First-principles data

monoclinic BaIr4Se8 (space group C2/m, no. 12) was studied in r2SCAN with spin–orbit coupling, where its valence-band spin splitting equals 0.00 meV, its linear spin-splitting coefficient for holes equals 0.00 eV Å, its conduction-band spin splitting Δ_c equals 0.00 meV and its conduction-band spin-splitting constant α equals 0.00 eV Å.
monoclinic Cs2RbTl3Cl6 (space group C2/m, no. 12) was studied in r2SCAN+rVV10, where its mean atoms-in-molecules (AIM) charge on Cs equals 0.85 e, its mean atoms-in-molecules (AIM) charge on Rb equals 0.85 e, its mean atoms-in-molecules (AIM) charge on Tl equals 0.73 e and its mean atoms-in-molecules (AIM) charge on Cl equals -0.79 e.
Within r2SCAN+U shifted to the HSE06 gap, trigonal Ac3FeGa2O9 (space group P-3m1, no. 164) is found to have a long-wavelength index of refraction of 2.09, an electronic dielectric constant of 4.38, a refractive index n (λ = 589 nm) of 2.14, a long-wavelength birefringence of 0.005, a birefringence at 589 nm of 0.006 and an Abbe number V_d of 35.
YRu3Si7 (space group R-3c) was studied in r²SCAN, where its reflectance at a wavelength of 450 nm equals 47 %, its reflectance at a wavelength of 550 nm equals 44 %, its reflectance at a wavelength of 633 nm equals 42 % and its reflectance at a wavelength of 650 nm equals 40 %.
Within r²SCAN, tetragonal NpCu2Ge2 (space group I4/mmm, no. 139) is found to have a max. atomic-sphere spin moment m_s of 3.76 Bohr magnetons. As measured, it has an ordered moment of 1.2 μB (ThCr2Si2 type, for Np).
Within r2SCAN+U+rVV10, AgCo2F12 (space group P-1) is found to have an Ag 4d electron count per atom (filled states) of 8.6, an Ag 4d-band center vs. VBM (occupied states) of -4.28 eV, a Co 3d electron count per atom (filled states) of 6.5, a Co 3d-band center vs. VBM (occupied states) of -5.37 eV, a F 2p electron count per atom (filled states) of 5.5 and a F 2p-band center vs. VBM (occupied states) of -2.11 eV.
Within r²SCAN, MgPt2Zn2 (space group C2/m) is found to have a ρλ along the worst axis of 11.0 ×10⁻¹⁶ Ω m².
Zr6SiAs2 (space group P-62m) was studied in r²SCAN, where its bulk modulus K equals 134 GPa.